Calculated properties

ordered Hf₀.₅Zr₀.₅O₂ [No. 2], Al_Hf defect, chemically ordered alloy / r2SCAN with HSE06 band edges + a polaron self-interaction correction (remark: a charge may not be stable; this method missed its lab check on levels) / zero phonon line (electron capture at charge 0) 4.29 eV / relaxation energy (electron capture at charge 0) 1.22 eV / mean phonon energy (electron capture at charge 0) 53 meV / lower bound on the Huang Rhys factor (electron capture at charge 0) 23.0 / classical barrier to nonradiative capture (electron capture at charge 0) 1.93 eV / emission width at 300 K (electron capture at charge 0) 0.68 eV
cristobalite-like GeSe₂ [No. 122], P_Se defect / DD-RSH-CAM (remark: this method missed its lab check on levels) / zero phonon line (electron capture at charge 0) 1.49 eV / relaxation energy (electron capture at charge 0) 0.31 eV / mean phonon energy (electron capture at charge 0) 32 meV / lower bound on the Huang Rhys factor (electron capture at charge 0) 9.8 / classical barrier to nonradiative capture (electron capture at charge 0) 1.12 eV / emission peak if radiative (electron capture at charge 0) 1.18 eV
N₂OSi₂ [No. 36], Clᵢ defect / DD-RSH-CAM (remark: a lower state may be missing; a charge may not be stable; this method missed its lab check on levels) / zero phonon line (electron capture at charge 0) 5.40 eV / relaxation energy (electron capture at charge 0) 1.60 eV / mean phonon energy (electron capture at charge 0) 75 meV / lower bound on the Huang Rhys factor (electron capture at charge 0) 21.4 / classical barrier to nonradiative capture (electron capture at charge 0) 2.27 eV / emission peak if radiative (electron capture at charge 0) 3.80 eV
β-N₄Si₃, In_Si defect / DD-RSH-CAM (remark: a lower state may be missing; this method missed its lab check on levels) / zero phonon line (electron capture at charge 0) 5.53 eV / relaxation energy (electron capture at charge 0) 0.97 eV / mean phonon energy (electron capture at charge 0) 87 meV / lower bound on the Huang Rhys factor (electron capture at charge 0) 11.2 / classical barrier to nonradiative capture (electron capture at charge 0) 5.34 eV / emission peak if radiative (electron capture at charge 0) 4.55 eV
hafnon (HfO₄Si), Ru_Hf defect / DD-RSH-CAM / zero phonon line (hole capture at charge -2) 5.55 eV / relaxation energy (hole capture at charge -2) 0.89 eV / mean phonon energy (hole capture at charge -2) 88 meV / lower bound on the Huang Rhys factor (hole capture at charge -2) 10.2 / classical barrier to nonradiative capture (hole capture at charge -2) 6.08 eV / emission peak if radiative (hole capture at charge -2) 4.66 eV
h-BN [P63/mmc], Pt on B's site / HSE06 / zero phonon line (hole capture at charge -1) 3.11 eV / relaxation energy (hole capture at charge -1) 0.49 eV / mean phonon energy (hole capture at charge -1) 106 meV / lower bound on the Huang Rhys factor (hole capture at charge -1) 4.7 / classical barrier to nonradiative capture (hole capture at charge -1) 3.46 eV / emission peak if radiative (hole capture at charge -1) 2.62 eV
argutite (GeO₂), Na_Ge defect / HSE06 (remark: a charge may not be stable) / zero phonon line (electron capture at charge -2) 2.40 eV / relaxation energy (electron capture at charge -2) 1.43 eV / mean phonon energy (electron capture at charge -2) 60 meV / lower bound on the Huang Rhys factor (electron capture at charge -2) 23.7 / classical barrier to nonradiative capture (electron capture at charge -2) 0.17 eV / emission peak if radiative (electron capture at charge -2) 0.97 eV
cubic diamond (C), Moᵢ defect / HSE06 (remark: a lower state may be missing; not converged with the cell's size; this method missed its lab check on levels) / zero phonon line (electron capture at charge +1) 4.48 eV / relaxation energy (electron capture at charge +1) 0.42 eV / mean phonon energy (electron capture at charge +1) 106 meV / lower bound on the Huang Rhys factor (electron capture at charge +1) 4.0 / classical barrier to nonradiative capture (electron capture at charge +1) 9.81 eV / emission peak if radiative (electron capture at charge +1) 4.06 eV
2H-Se₂W, As_W defect / r2SCAN+rVV10 with HSE06 band edges (remark: this method missed its lab check on levels) / zero phonon line (electron capture at charge 0) 0.93 eV / relaxation energy (electron capture at charge 0) 0.02 eV / emission width at 300 K (electron capture at charge 0) 0.08 eV
monoclinic ZrO2 [P21/c], interstitial Pt / r2SCAN with HSE06 band edges (remark: a lower state may be missing; an unsure finite-size correction) / zero phonon line (electron capture at charge +3) 4.42 eV / relaxation energy (electron capture at charge +3) 0.72 eV / mean phonon energy (electron capture at charge +3) 71 meV / lower bound on the Huang Rhys factor (electron capture at charge +3) 10.1 / classical barrier to nonradiative capture (electron capture at charge +3) 4.76 eV / emission width at 300 K (electron capture at charge +3) 0.57 eV
2H-MoSe2 [P63/mmc], Zr on Mo's site / r2SCAN+rVV10 with HSE06 band edges / zero phonon line (hole capture at charge -2) 0.72 eV / relaxation energy (hole capture at charge -2) 0.01 eV / emission width at 300 K (hole capture at charge -2) 0.07 eV
wurtzite AlN [No. 186], Sc_Al defect / DD-RSH-CAM / zero phonon line (electron capture at charge +1) 6.05 eV / relaxation energy (electron capture at charge +1) 0.86 eV / mean phonon energy (electron capture at charge +1) 75 meV / lower bound on the Huang Rhys factor (electron capture at charge +1) 11.5 / classical barrier to nonradiative capture (electron capture at charge +1) 7.83 eV / emission peak if radiative (electron capture at charge +1) 5.19 eV
3C-CSi, Zn_C defect / HSE06 / zero phonon line (electron capture at charge +2) 1.29 eV / relaxation energy (electron capture at charge +2) 0.46 eV / mean phonon energy (electron capture at charge +2) 70 meV / lower bound on the Huang Rhys factor (electron capture at charge +2) 6.6 / classical barrier to nonradiative capture (electron capture at charge +2) 0.37 eV / emission peak if radiative (electron capture at charge +2) 0.82 eV
rutile F₂Mg [No. 136], In_Mg defect / HSE06 (remark: a charge may not be stable; this method missed its lab check on levels) / zero phonon line (hole capture at charge 0) 6.80 eV / relaxation energy (hole capture at charge 0) 2.14 eV / mean phonon energy (hole capture at charge 0) 57 meV / lower bound on the Huang Rhys factor (hole capture at charge 0) 37.4 / classical barrier to nonradiative capture (hole capture at charge 0) 2.53 eV / emission peak if radiative (hole capture at charge 0) 4.66 eV
ordered Sc₀.₁₂₅Al₀.₈₇₅N [No. 8], P_Al defect, ordered compound, not a random alloy, Wyckoff site 2a, 4 × N at d_avg = 1.91 Å / r2SCAN with HSE06 band edges (remark: a charge may not be stable) / zero phonon line (hole capture at charge -1) 4.34 eV / relaxation energy (hole capture at charge -1) 1.35 eV / mean phonon energy (hole capture at charge -1) 52 meV / lower bound on the Huang Rhys factor (hole capture at charge -1) 25.8 / classical barrier to nonradiative capture (hole capture at charge -1) 1.66 eV / emission width at 300 K (hole capture at charge -1) 0.71 eV
zincblende AsGa [No. 216], Ru_Ga defect / HSE06 / zero phonon line (electron capture at charge +1) 0.77 eV
ZnInGaO4 [R3m], Cd on In's site / HSE06 (remark: may be too shallow; not checked against measurements) / zero phonon line (electron capture at charge 0) 2.38 eV / relaxation energy (electron capture at charge 0) 0.61 eV / mean phonon energy (electron capture at charge 0) 56 meV / lower bound on the Huang Rhys factor (electron capture at charge 0) 10.8 / classical barrier to nonradiative capture (electron capture at charge 0) 1.29 eV / emission peak if radiative (electron capture at charge 0) 1.77 eV
tetragonal O₃PbTi, Sb_Pb defect / r2SCAN with HSE06 band edges (remark: a charge may not be stable; this method missed its lab check on levels) / zero phonon line (hole capture at charge 0) 2.89 eV / relaxation energy (hole capture at charge 0) 0.68 eV / mean phonon energy (hole capture at charge 0) 77 meV / lower bound on the Huang Rhys factor (hole capture at charge 0) 8.8 / classical barrier to nonradiative capture (hole capture at charge 0) 1.78 eV / emission width at 300 K (hole capture at charge 0) 0.57 eV
wurtzite CdS [P63mc], Sb on Cd's site / r2SCAN+rVV10 with HSE06 band edges / zero phonon line (electron capture at charge +2) 1.83 eV / relaxation energy (electron capture at charge +2) 0.39 eV / mean phonon energy (electron capture at charge +2) 36 meV / lower bound on the Huang Rhys factor (electron capture at charge +2) 10.9 / classical barrier to nonradiative capture (electron capture at charge +2) 1.34 eV / emission width at 300 K (electron capture at charge +2) 0.36 eV
alpha-Al₂O₃ [No. 167], Nᵢ defect / r2SCAN with HSE06 band edges (remark: a lower state may be missing) / zero phonon line (electron capture at charge 0) 4.16 eV / relaxation energy (electron capture at charge 0) 1.84 eV / mean phonon energy (electron capture at charge 0) 85 meV / lower bound on the Huang Rhys factor (electron capture at charge 0) 21.6 / classical barrier to nonradiative capture (electron capture at charge 0) 0.73 eV / emission width at 300 K (electron capture at charge 0) 0.97 eV
2H-MoS₂ [No. 194], Bi_Mo defect / r2SCAN+rVV10 with HSE06 band edges (remark: this method missed its lab check on levels) / zero phonon line (electron capture at charge 0) 0.93 eV / relaxation energy (electron capture at charge 0) 0.02 eV / emission width at 300 K (electron capture at charge 0) 0.08 eV
α-Ga₂O₃, Mn_Ga defect / HSE06 (remark: this method missed its lab check on levels) / zero phonon line (hole capture at charge 0) 2.45 eV / relaxation energy (hole capture at charge 0) 1.25 eV / mean phonon energy (hole capture at charge 0) 64 meV / lower bound on the Huang Rhys factor (hole capture at charge 0) 19.4 / classical barrier to nonradiative capture (hole capture at charge 0) 0.29 eV / emission peak if radiative (hole capture at charge 0) 1.20 eV
AlSb [F-43m], P on Al's site / DD-RSH-CAM / zero phonon line (electron capture at charge +1) 1.06 eV / relaxation energy (electron capture at charge +1) 0.13 eV / mean phonon energy (electron capture at charge +1) 29 meV / lower bound on the Huang Rhys factor (electron capture at charge +1) 4.3 / classical barrier to nonradiative capture (electron capture at charge +1) 1.70 eV / emission peak if radiative (electron capture at charge +1) 0.93 eV
orthorhombic N₅Ta₃, Mo_Ta defect, 8f site, 6-fold N coordination, ⟨d⟩ = 2.09 Å / HSE06 / zero phonon line (hole capture at charge 0) 1.67 eV / relaxation energy (hole capture at charge 0) 0.63 eV / mean phonon energy (hole capture at charge 0) 69 meV / lower bound on the Huang Rhys factor (hole capture at charge 0) 9.1 / classical barrier to nonradiative capture (hole capture at charge 0) 0.42 eV / emission peak if radiative (hole capture at charge 0) 1.03 eV
2H-WS2 [P63/mmc], Cu on W's site / r2SCAN+rVV10 with HSE06 band edges (remark: a lower state may be missing; this method missed its lab check on levels) / zero phonon line (hole capture at charge -2) 1.19 eV / relaxation energy (hole capture at charge -2) 0.04 eV / emission width at 300 K (hole capture at charge -2) 0.11 eV
alpha-BeO, Sb_Be defect / DD-RSH-CAM (remark: a charge may not be stable) / zero phonon line (electron capture at charge +2) 7.03 eV / relaxation energy (electron capture at charge +2) 1.37 eV / mean phonon energy (electron capture at charge +2) 102 meV / lower bound on the Huang Rhys factor (electron capture at charge +2) 13.4 / classical barrier to nonradiative capture (electron capture at charge +2) 5.85 eV / emission peak if radiative (electron capture at charge +2) 5.66 eV
rhombohedral LaAlO3 [R-3c], C on Al's site / r2SCAN with HSE06 band edges (remark: this method missed its lab check on levels) / zero phonon line (hole capture at charge 0) 3.93 eV / relaxation energy (hole capture at charge 0) 1.82 eV / mean phonon energy (hole capture at charge 0) 85 meV / lower bound on the Huang Rhys factor (hole capture at charge 0) 21.4 / classical barrier to nonradiative capture (hole capture at charge 0) 0.61 eV / emission width at 300 K (hole capture at charge 0) 0.96 eV
zincblende InP, Ta_In defect / HSE06 / zero phonon line (hole capture at charge 0) 0.92 eV / relaxation energy (hole capture at charge 0) 0.12 eV / emission peak if radiative (hole capture at charge 0) 0.80 eV / emission width at 300 K (hole capture at charge 0) 0.18 eV
alpha-As₂Se₃, Mo_As defect, 4e position, CN = 3 (Se), average neighbour distance 2.43 Å / DD-RSH-CAM (remark: a lower state may be missing) / zero phonon line (electron capture at charge +1) 1.74 eV / relaxation energy (electron capture at charge +1) 0.40 eV / mean phonon energy (electron capture at charge +1) 22 meV / lower bound on the Huang Rhys factor (electron capture at charge +1) 18.3 / classical barrier to nonradiative capture (electron capture at charge +1) 1.10 eV / emission peak if radiative (electron capture at charge +1) 1.33 eV
c-BP, Asᵢ defect / HSE06 (remark: a lower state may be missing; not converged with the cell's size; this method missed its lab check on levels) / zero phonon line (hole capture at charge -1) 1.17 eV / relaxation energy (hole capture at charge -1) 0.20 eV / mean phonon energy (hole capture at charge -1) 53 meV / lower bound on the Huang Rhys factor (hole capture at charge -1) 3.9 / classical barrier to nonradiative capture (hole capture at charge -1) 1.15 eV / emission peak if radiative (hole capture at charge -1) 0.97 eV
Pb2ZrTiO6 [R3m], Si on O's site, on the 9b site with 1 Ti + 1 Zr neighbours at a mean 2.05 Å / r2SCAN with HSE06 band edges / zero phonon line (hole capture at charge +2) 2.56 eV / relaxation energy (hole capture at charge +2) 0.84 eV / mean phonon energy (hole capture at charge +2) 46 meV / classical barrier to nonradiative capture (hole capture at charge +2) 0.89 eV / emission width at 300 K (hole capture at charge +2) 0.55 eV
ordered Ga₀.₁₂₅Al₀.₈₇₅N [No. 8], Cl_N defect, at the 4b lattice site of an ordered alloy, surrounded by 3 aluminum and 1 gallium atoms averaging 1.90 Å from the site / DD-RSH-CAM / zero phonon line (hole capture at charge +1) 4.92 eV / relaxation energy (hole capture at charge +1) 1.22 eV / mean phonon energy (hole capture at charge +1) 74 meV / lower bound on the Huang Rhys factor (hole capture at charge +1) 16.5 / classical barrier to nonradiative capture (hole capture at charge +1) 2.80 eV / emission peak if radiative (hole capture at charge +1) 3.70 eV